interstitial hydrogen close to the interface between Al<sub>2</sub>O<sub>3</sub> and GaN(0001), 5.1 Å into the amorphous Al2O3 from interface 1, the Ga face, (0001), of GaN against Al2O3, bonded to 1 O at charge +1, bonded to 1 Al at charge -1 by HSE (remark: one site in one model; one charge is only metastable; includes a wider rearrangement of the stack; the H stays a proton, with its electrons on the stack's own atoms; this method missed its lab check; includes rebonding) -> vertical level above valence band of GaN (charge 0 to +1) 2.41 eV, relaxation energy after the vertical transition (charge 0 to +1) 2.63 eV, mass-weighted displacement ΔQ between the charge states (+1/0) 6.9 amu^½ Å